{"formula": "Pb4Zn2SeTe5", "sg": "P3m1", "xc": "PET-OMat-S (machine-learned potential)", "lowest optical phonon at the zone centre (negative if imaginary) [cm⁻¹]": -27.28}
{"formula": "YCu2Si2", "sg": "I4/mmm, no. 139", "xc": "vdW-DF3-opt2", "lowest optical phonon at the zone centre (negative if imaginary) [cm⁻¹]": 110.4}
{"formula": "HfZrV2Si2", "sg": "I4mm, no. 107", "case": "on the lattice of HfZrNb2Si2", "xc": "DFT (r2SCAN)", "lowest optical phonon at the zone centre (negative if imaginary) [cm⁻¹]": 114.5}
{"formula": "Li2CdSiTe4", "sg": "I-42m, no. 121", "xc": "DFT (LDA)", "lowest optical phonon at the zone centre (negative if imaginary) [cm⁻¹]": 35.53}
{"formula": "LaHgSbO", "sg": "P4/nmm, no. 129", "case": "on the lattice of LaHgAsO", "xc": "MACE-MPA-0 (machine-learned potential)", "lowest optical phonon at the zone centre (negative if imaginary) [cm⁻¹]": 51.08}
{"formula": "RbCl2F", "sg": "P4/mmm, no. 123", "xc": "DFT (PBEsol)", "lowest optical phonon at the zone centre (negative if imaginary) [cm⁻¹]": 47.66, "mean electronic relative permittivity": 3.217, "long-wavelength refractive index (mean over directions)": 1.794, "birefringence (extraordinary less ordinary index)": 0.869}
{"formula": "CsK4CuO2Se", "sg": "P4/mmm", "case": "+1.5% uniaxial strain along [001]", "xc": "DFT (r2SCAN)", "lowest optical phonon at the zone centre (negative if imaginary) [cm⁻¹]": 51.25, "mean electronic relative permittivity": 3.189, "long-wavelength refractive index (mean over directions)": 1.786}
{"formula": "Ti2CuGe", "sg": "P4/mmm, no. 123", "case": "-1% biaxial strain in the (001) plane", "xc": "HSEsol", "lowest optical phonon at the zone centre (negative if imaginary) [cm⁻¹]": 135.3}